{"formula": "NaCl-type NpS", "case": "under biaxial strain of +2.4% in the (001) plane", "xc": "DFT-LDA", "remark": "without LO-TO splitting", "top optical phonon [cm⁻¹]": 321}
{"formula": "Ba₂Au₃", "sg": "R3̄m", "xc": "r²SCAN", "computed band gap [eV]": 0.0}
{"formula": "Zr₃S₂Se₂Te₂", "sg": "P3m1", "xc": "r²SCAN+rVV10", "remark": "doubtful: it includes the strain energy of another functional's geometry", "energy of formation [eV per atom]": -1.3}
{"formula": "Ti₆C₃S₂", "sg": "C2/m", "case": "under biaxial strain of +2% in the (100) plane", "xc": "PBEsol+DMFT", "largest lasting moment of a d shell in the paramagnet [μB]": 0.093, "largest instantaneous moment of a d shell [μB]": 1.561, "mass enhancement of the quasiparticles": 1.143}